Compound, Symmetry, Case, Functional, Remark, Result
Hf4S7Se, Cm, -, MACE-MPA-0+D3(BJ) (machine-learned potential), without LO-TO splitting, highest optical phonon frequency at Γ 330 cm^-1
Sr2MnTeO6, I4/m, "(100) surface, 5.6 Å film", HISS, not the ground state, total magnetic moment per atom 0.30 μB per atom
Ba2GaBi5, I4mm, "Sb replacing Bi (12-fold site), 1 in 20", DFT-HSE06, doubtful: it includes the strain energy of another functional's geometry, substitutional energy -0.44 eV
BaMg2Ga6, Immm, -, r2SCAN+SOC, doubtful: it includes the strain energy of another functional's geometry, ΔE_f -0.31 eV/atom
arsenic triselenide (As2Se3), P-3m1, "2D form, 2 layers", rVV10, -, electron effective mass 0.09 m_e
Ni6InSn, P-6m2, "neutral In on the Ni site (site 1 of 2), 24-atom cell, from the pure elements", DFT (LDA), doubtful: it includes the strain energy of another functional's geometry, E_f 0.54 eV
Zr3GeO8, I-42m, "P replacing Ge, 1 in 4", DFT-PBEsol, doubtful, substitutional energy 0.53 eV
(110) ordered Mg0.5Zn0.5Sc surface, P4mm, 4.4 Å film, DFT-PBEsol, -, electronic density of states near the Fermi level (within about 0.2 eV) 1.303 states/eV per atom
silver(II) hexafluoroantimonate (AgSb2F12), P-1, "2D form, 1 layer", r2SCAN+D3(BJ), -, cleaving energy 0.23 J/m2
KLi2VO4, I-42m, -, DFT-HSE06, -, electron effective mass 4.02 m_e
Sc4Zn3Si, R-3m, -, DFT-r2SCAN, -, unit-cell parameter a 4.677 angstrom; unit-cell parameter c 22.97 angstrom
(11-20) CuHfNS surface, R-3m, 7.2 Å film, HSE12, -, electron affinity χ 3.81 eV